Simulation summary

Task: estimate the r2SCAN meta-GGA result for Tl2PbI4 in C2/m.
Answer: lowest optical phonon at the zone centre (negative if imaginary) 20.82 cm⁻¹

Task: estimate the rVV10 result for HHgCl3 in P-1.
Answer: lowest optical phonon at the zone centre (negative if imaginary) 20.37 cm⁻¹

Q: What does vdW-DF-cx give for KNO3 in R32?
A: The lowest optical phonon at the zone centre (negative if imaginary) is -77.89 cm⁻¹.

Q: What does SevenNet-0 (machine-learned potential) give for SrYCd4 in I-4m2?
A: The lowest optical phonon at the zone centre (negative if imaginary) is 18.80 cm⁻¹.

Task: estimate the rVV10 result for Bi4SSeTe4 in Pm.
Answer: lowest optical phonon at the zone centre (negative if imaginary) 33.89 cm⁻¹

Task: estimate the HSE06 hybrid DFT result for Sr2BiTaO6 in Fm-3m.
Answer: lowest optical phonon at the zone centre (negative if imaginary) -203.8 cm⁻¹

Q: What does DFT (PBEsol) give for CaWO4 in P2/c ((100) plane strained biaxially by -1.6%)?
A: The lowest optical phonon at the zone centre (negative if imaginary) is 74.85 cm⁻¹, the mean electronic relative permittivity is 4.268 and the long-wavelength refractive index (mean over directions) is 2.066.
In the lab, unstrained CaWO4 (I41/a) shows an electronic permittivity of 3.4 (in the basal plane). In the lab, unstrained CaWO4 (scheelite, I41/a) shows a refractive index of 1.918 (at 589 nm).

Task: estimate the DFT (PBEsol) result for Al2SiTe in I-42d (+0.75% shear strain between [001] and [100]).
Answer: lowest optical phonon at the zone centre (negative if imaginary) 69.33 cm⁻¹

Q: What does WC give for FeSi in Pm-3m ((111) plane strained biaxially by +2%)?
A: The lowest optical phonon at the zone centre (negative if imaginary) is 281.9 cm⁻¹.

Q: What does PET-OMat-S (machine-learned potential) give for Al2NP in P3m1 ((11-20) plane strained biaxially by +0.8%)?
A: The lowest optical phonon at the zone centre (negative if imaginary) is 151.3 cm⁻¹.

Q: What does rev-vdW-DF2 give for bcc SeF6?
A: The lowest optical phonon at the zone centre (negative if imaginary) is -41.98 cm⁻¹.

Task: estimate the MACE-MPA-0 (machine-learned potential) result for Hf2V2N3 in I4/mmm.
Answer: lowest optical phonon at the zone centre (negative if imaginary) 122.8 cm⁻¹

Q: What does MACE-MPA-0 (machine-learned potential) give for Cd3Mg3S5Te in P3m1?
A: The lowest optical phonon at the zone centre (negative if imaginary) is 22.43 cm⁻¹.

Task: estimate the DFT (PBEsol) result for Al2PAs in P3m1 (uniaxial strain ε = +3% along [0001]).
Answer: lowest optical phonon at the zone centre (negative if imaginary) 87.43 cm⁻¹, mean electronic relative permittivity 9.027 and long-wavelength refractive index (mean over directions) 3.005

Task: estimate the HSE06 hybrid DFT result for Mn2InSn in P4/mmm (remark: not the ground state; doubtful).
Answer: lowest optical phonon at the zone centre (negative if imaginary) 53.36 cm⁻¹

Task: estimate the Tersoff (force field) result for zinc-blende SiGe ((110) plane strained biaxially by +2.4%).
Answer: lowest optical phonon at the zone centre (negative if imaginary) 418.5 cm⁻¹

Q: What does vdW-DF-cx give for 3R-WS2 in R3m (shear strain of +6.75% between the [11-20] and [0001] directions)?
A: The lowest optical phonon at the zone centre (negative if imaginary) is 292.0 cm⁻¹.

Q: What does PET-MAD-S 1.6 (machine-learned potential) give for BaSrF2 in R-3m (+3% biaxial strain in the (0001) plane, other dimensions held)?
A: The lowest optical phonon at the zone centre (negative if imaginary) is 74.13 cm⁻¹.

Q: What does r2SCAN meta-GGA give for LaAg2Al2 in I4/mmm ((110) plane strained biaxially by +0.75%)?
A: The lowest optical phonon at the zone centre (negative if imaginary) is 61.50 cm⁻¹.

Q: What does SevenNet-0 (machine-learned potential) give for Tl2SnTe in I-42d (lattice parameters set to In2SnTe values)?
A: The lowest optical phonon at the zone centre (negative if imaginary) is 19.99 cm⁻¹.

Q: What does PET-OMat-S (machine-learned potential) give for GdIr2Ga2 in I4/mmm (-1% uniaxial strain along [001])?
A: The lowest optical phonon at the zone centre (negative if imaginary) is 69.65 cm⁻¹.

Q: What does EAM (force field) give for Ag2Al in Cmmm (remark: doubtful: it relaxed to a cell whose proportions differ from the given one's by over 8%)?
A: The lowest optical phonon at the zone centre (negative if imaginary) is 97.20 cm⁻¹.

Task: estimate the HSE06 hybrid DFT result for La5Ag in P4/mmm ((110)-plane biaxial strain: +3%, cell clamped out of plane).
Answer: lowest optical phonon at the zone centre (negative if imaginary) 39.01 cm⁻¹

Task: estimate the PET-MAD-S 1.6+D3(BJ) (machine-learned potential) result for MgHg5S3Se3 in P3m1.
Answer: lowest optical phonon at the zone centre (negative if imaginary) 16.74 cm⁻¹

Task: estimate the PET-MAD-S 1.6+D3(BJ) (machine-learned potential) result for RbRhO2 in R-3m.
Answer: lowest optical phonon at the zone centre (negative if imaginary) 105.9 cm⁻¹, mean lattice thermal conductivity at 300 K 27.55 W/(m K), lattice thermal conductivity across the c axis at 300 K 34.96 W/(m K), lattice thermal conductivity along the c axis at 300 K 12.74 W/(m K) and mean lattice thermal conductivity at 300 K with a single isotope of each element 28.34 W/(m K)

Task: estimate the HSE06 hybrid DFT result for LuZr3In2 in P-3m1 (lattice parameters set to HfZr3In2 values).
Answer: lowest optical phonon at the zone centre (negative if imaginary) 75.52 cm⁻¹

Task: estimate the CHGNet 0.3.0 (machine-learned potential) result for cubic BaOsO3.
Answer: lowest optical phonon at the zone centre (negative if imaginary) 80.73 cm⁻¹

Task: estimate the PET-OMat-S (machine-learned potential) result for SrRuO3 in I4/mcm (+0.5% biaxial strain in the (110) plane).
Answer: lowest optical phonon at the zone centre (negative if imaginary) -82.49 cm⁻¹

Q: What does DFT (PBEsol) give for CaRhP in I41md?
A: The lowest optical phonon at the zone centre (negative if imaginary) is 94.48 cm⁻¹, the resistivity from phonons at 300 K (in the basal plane) is 67.48 μΩ cm, the resistivity from phonons at 300 K (along c) is 78.74 μΩ cm, the electron-phonon coupling constant λ is 0.660 and the electrons' mean free path at 300 K is 3.804 nm.

Q: What does r2SCAN meta-GGA give for HfTaNi4Si4 in Cmmm (at 20 GPa)?
A: The lowest optical phonon at the zone centre (negative if imaginary) is 109.8 cm⁻¹.

Task: estimate the PET-OMat-S (machine-learned potential) result for Lu2NS in P6_3/mmc.
Answer: lowest optical phonon at the zone centre (negative if imaginary) 63.08 cm⁻¹

Task: estimate the DFT (PBEsol) result for RuPtNiSi3 in R3m.
Answer: lowest optical phonon at the zone centre (negative if imaginary) 87.93 cm⁻¹